Calculated properties

* loss of one O atom from adsorbed HCOOH to the Mo(110) surface, leaving CHOH* and O*, at a CO precoverage of 7.1 per nm², surface cell area 1.12 nm²: RPBE//rev-vdW-DF2 (remark: not checked against measurements) reaction energy relative to isolated adsorbed species, without coadsorbate interactions -0.85 eV
* surface reaction NH3* + F* ⟶ NH2* + HF* on the Rh(100) slab: RPBE//rev-vdW-DF2 (remark: not checked against measurements) reaction energy relative to isolated adsorbed species, without coadsorbate interactions 0.20 eV